Computed values

r2SCAN+rVV10 predicts that C2GeSi7 [R3m] (remark: doubtful: it includes the strain energy of another functional's geometry) has an enthalpy of formation of 0.30 eV per atom.

DFT-PBEsol gives Ga₅Al₂P₃Sb₄ [R3m, rhombohedral] (under 3 GPa pressure) a mean atomic volume of 23.8 Å³ per atom.

MACE-MPA-0 (machine-learned potential) gives PbGe₈Si₃ [P3m1, trigonal] (sheared by +2.25% between the [11̄00] and [112̄0] axes) a strain energy per atom of 1.350 meV atom⁻¹ and a stress in shear of 0.800 GPa.

DFT-PBEsol predicts that CaCu₄Zn₂ [I4/mmm, tetragonal] (constrained to the CaAg₄Zn₂ lattice) has a D(E) averaged from about 0.2 eV below to about 0.2 eV above EF of 0.345 states/eV per atom.

DFT-PBEsol gives Nb5Zn [P-62m] a density ρ of 8.480 g/cm³, an average nearest-neighbor distance of 2.873 angstrom, a lattice parameter a of 4.990 angstrom, a unit cell dimension c of 4.811 angstrom and a ⟨d⟩ from the Nb site to its 12 NNs of 2.903 angstrom.

r2SCAN+SOC predicts that Zn₂Hg₄Se₅Te [P3m1, trigonal] (ε_biax = +2% in the (101̄0) plane) has a strain energy per atom of 5.373 meV atom⁻¹ and a direction-averaged in-plane stress σip (positive for tension) of 1.538 GPa.

DD-r2SCANH gives strontium nitride hydride [P3̄m1, trigonal] a calculated energy band gap of 2.95 eV.

PET-OMAD-S (machine-learned potential) gives PtPd₂Mg [P4/mmm, tetragonal] a Hill-averaged shear modulus GH of 60.43 GPa, a Hill Young's modulus EH of 162.2 GPa, a single-crystal elastic constant C11 of 210.2 GPa, a single-crystal elastic constant C12 of 148.8 GPa, a single-crystal elastic constant C13 of 150.4 GPa and a single-crystal elastic constant C33 of 216.2 GPa.